DFT results

compound, theory, result
tetragonal AlInAs2(100) [zincblende (110)]/hexagonal AgCoO2(10-10), r2SCAN+rVV10, work of separation 1.22 J/m²; shortest distance across 1.80 Å; interface dipole 0.04 eV
Pd(111) on a Sr-terminated cubic perovskite-structured SrMoO3(001) substrate, r2SCAN+rVV10, work of separation 1.76 J/m²; work of adhesion (at most twice the metal's surface energy) 1.76 J/m²; contact angle 94 degrees; spacing 2.75 Å